## Zn2CuPt9 (P4/mmm)
PET-OMAD-S (machine-learned potential) results
Voigt–Reuss–Hill shear modulus: 72.12 GPa
E_VRH: 195.4 GPa
single-crystal elastic constant C11: 287.7 GPa
single-crystal elastic constant C12: 191.5 GPa
single-crystal elastic constant C13: 192.0 GPa
single-crystal elastic constant C33: 287.8 GPa

## scheelite-type zirconium germanate, substitutional Zn impurity at the Ge site, 1 in 4
r²SCAN results
total magnetization of the cell: 2 μB
maximum local spin moment: 0.308 μB

## Pb5S2SeTe2 (Imm2)
SevenNet-0 (machine-learned potential) results
volume per atom: 31.0 Å³ per atom

## LaAuOS (Cmme), neutral Ar interstitial, 32-atom cell, from the pure elements
r²SCAN+rVV10 results
formation energy: 4.35 eV

## fergusonite yttrium niobate, substitutional Ag impurity at the Nb site, 1 in 4
r²SCAN results
substitution energy: 13.36 eV

## BiPd7As2 (Fmmm)
r²SCAN+SOC results
DOS within ~0.4 eV of E_F: 0.455 states/eV per atom

## Al6WNb (C2/m), neutral Al-site vacancy (next to 8 Al, 3 Nb and 1 W), 24-atom cell, from the pure elements
MACE-MPA-0 (machine-learned potential) results
formation energy: 1.92 eV

## Al2Ga3SbN3As3 (P31m), (10-10)-oriented surface, 5.1 Å film
PBEsol results
electron affinity: 4.10 eV

## Mg8YZn4 (C2/m), neutral Y vacancy, 52-atom cell, from the pure elements
PET-OMat-S (machine-learned potential) results
formation energy: 1.81 eV

## Cu5Mg (C2/m), (100)-oriented surface, 11.6 Å film
PBEsol results
calculated band gap E_g: 0.00 eV

## Al2AgAu2Sr, (11-20)-oriented slab, about 9 Å thick, with Cd for the outermost Ag
PBEsol results
calculated band gap E_g: 0.00 eV

## Pt2WTiSi4 (P2/m)
r²SCAN results
DOS within ~0.4 eV of E_F: 0.374 states/eV per atom

## AlFe2W (P4/mmm)
HSE06 results
calculated band gap E_g: 0.00 eV

## rutile titanium dioxide
LDA results
remark: doubtful: it includes the strain energy of another functional's geometry
formation energy: -3.53 eV atom⁻¹
experimental value: formation enthalpy = -218 kcal/mol (rutile)

## Pb2Pd (I4/mcm)
LDA results
formation energy: -0.23 eV atom⁻¹

## ZnCe2BaS5 (I4/mcm), neutral Ba-site vacancy, 36-atom cell
B3LYP results
remark: doubtful
calculated widest DOS gap near the Fermi level E_F: 1.065 eV